According to DFT (PBE), Fe2CoPt3Ni2 (space group Pmm2) has a heat of formation of -0.17 eV atom⁻¹.
According to DFT-LDA, AlInMnNi (space group P4mm) (1/1 superlattice) (remark: doubtful: it includes the strain energy of another functional's geometry) has a heat of formation of -0.16 eV atom⁻¹.
At the PET-OMAD-S (machine-learned potential) level, Cs₂CdPbBr₃Cl₃ (space group R3m) (1/1 superlattice) shows a heat of formation of -1.46 eV atom⁻¹.
At the rev-vdW-DF2 level, MoWTe2Se2 (space group P3m1) (2 + 2 superlattice) shows a heat of formation of -0.34 eV atom⁻¹.